Simulation summary

We ran AM05 on orthorhombic Zn₂CdS₂Se [Cmc2₁, No. 36] and found that its calculated band gap is 1.51 eV.
When monoclinic HfSe₂Br₂ [C2/m, No. 12] is calculated with GW (G₀W₀@HSE06), the calculated band gap is 2.66 eV.
When Nb4Rh4Sn3Sb [P-43m] (+1% biaxial strain in the (111) plane) is calculated with HSE03, the calculated band gap is 0.00 eV.
We ran HSE06 on Sr2CdH6 [Fm-3m] (on the lattice of Ba2CdH6) and found that its calculated band gap is 2.01 eV.
When trigonal Ba₃Zr₂PbO₉ [P3̄m1, No. 164] is calculated with HSE06, the calculated band gap is 4.57 eV.
We ran HSE06 on monoclinic Mg₂Cd₂Zn₂Te₅S [C2, No. 5] and found that its calculated band gap is 2.03 eV.
We ran MS1 on trigonal Sc₃Te₂Se [P3̄m1, No. 164] and found that its calculated band gap is 0.00 eV.
We ran HSE06 on Hf2TiCN2 [I4/mmm] (on the lattice of Hf2ZrCN2) and found that its calculated band gap is 0.00 eV.